Computed values

Within DFT-r2SCAN, Sn on Hf's site next to interstitial N in monoclinic HfO2 (P21/c) (charge +2, C1 symmetry, atom: the defect's N, with 2 O and 4 Hf as neighbours) is found to have an on-site force constant (stiffest axis, with all other atoms held) of 43.4 eV/Å², an on-site force constant (middle axis, with all other atoms held) of 29.9 eV/Å² and an on-site force constant (softest axis, with all other atoms held) of 4.49 eV/Å².
Within DFT-r2SCAN, a B–B defect pair (B(Si)–B(Si)) in α-quartz silica (charge -1, C1 symmetry, atom: the defect's B with the shorter distance to its nearest O, with 4 O as neighbours) is found to have an on-site force constant (stiffest axis, with all other atoms held) of 34.5 eV/Å², an on-site force constant (middle axis, with all other atoms held) of 28.3 eV/Å² and an on-site force constant (softest axis, with all other atoms held) of 14.7 eV/Å².